oxygen vacancy with incorporated hydrogen near the interface between amorphous Al<sub>2</sub>O<sub>3</sub> and the amorphous InGa<sub>3</sub>Zn<sub>2</sub>O<sub>8</sub> beneath it (z = 2.0 Å into amorphous Al<sub>2</sub>O<sub>3</sub>, with z = 0 at interface 1) was studied in TASK (remark: one site in one model; the passivant doesn't stay bonded at the defect; includes a wider rearrangement of the stack; an unsure charge correction; the same calculation in HSE06 missed its lab check), where its +3/+1 trap level above the valence band edge of amorphous InGa<sub>3</sub>Zn<sub>2</sub>O<sub>8</sub> equals 2.30 eV.
Within scalar-relativistic ωB97M-V, the V–Cr pair (neutral atoms, isolated) (lowest electronic state found, relative to the separated-atom limit) (remark: not checked against measurements) is found to have a potential energy of interaction with the atoms 1.8 Å apart of -0.241 eV.